First-principles data

Ir5Pd in P-3m1, (10-10) surface, 7.0 Å film
functional: r²SCAN
mean distance to the nearest neighbour: 2.631 Å
distance between the film's outermost nuclei: 5.934 Å
shortest distance between two atoms: 2.597 Å

kotulskite (PdTe), (11-20)-oriented surface, 6.2 Å thick layer
functional: r²SCAN
mean distance to the nearest neighbour: 2.682 Å
distance between the film's outermost nuclei: 4.078 Å
shortest distance between two atoms: 2.661 Å

Ag2CaSe4Te in Imma, no. 74, (110)-oriented surface, 14.1 Å thick layer
functional: r²SCAN
mean distance to the nearest neighbour: 2.709 Å
distance between the film's outermost nuclei: 12.27 Å
shortest distance between two atoms: 2.526 Å

AuI7Pb2 in P-1, no. 2, (100)-oriented surface, 12.9 Å thick layer
functional: r²SCAN
mean distance to the nearest neighbour: 2.864 Å
distance between the film's outermost nuclei: 12.04 Å
shortest distance between two atoms: 2.649 Å

Ga2SrZn in Cmcm, no. 63, (110)-oriented surface, 8.5 Å thick layer
functional: r²SCAN
mean distance to the nearest neighbour: 2.719 Å
distance between the film's outermost nuclei: 7.740 Å
shortest distance between two atoms: 2.539 Å

NbPtSi in Pnma, no. 62, (001)-oriented surface, 3.7 Å thick layer
functional: r²SCAN
mean distance to the nearest neighbour: 2.454 Å
distance between the film's outermost nuclei: 2.287 Å
shortest distance between two atoms: 2.358 Å

Zr4Co in Ibam, (010) surface, 12.6 Å film
functional: r²SCAN
mean distance to the nearest neighbour: 2.653 Å
distance between the film's outermost nuclei: 10.79 Å
shortest distance between two atoms: 2.519 Å

MgIrO4 in P21/c, (001) surface, 10.0 Å film
functional: r²SCAN
mean distance to the nearest neighbour: 1.901 Å
distance between the film's outermost nuclei: 9.255 Å
shortest distance between two atoms: 1.796 Å